Calculated properties

crystal	space group	case	method	closest carbon–fluorine distance, charge state +5 [Å]	C displacement from the ideal lattice site, charge state +5 [Å]	closest carbon–fluorine distance, charge state +3 [Å]	C displacement from the ideal lattice site, charge state +3 [Å]	closest carbon–fluorine distance, charge state +2 [Å]	C displacement from the ideal lattice site, charge state +2 [Å]
cubic CaF$_{2}$	Fm$\bar{3}$m	F-site C (C$_{F}$)	DFT-HSE06	1.31	1.87	1.41	0.42	1.44	0.35